Calculations on orthorhombic Mn4Co3Al in #38 with r²SCAN yield a formation enthalpy of -0.25 eV/atom.
Calculations on LiCa2Tl in Fm-3m with GGA-PBE yield an average volume per atom of 28.9 Å³ per atom.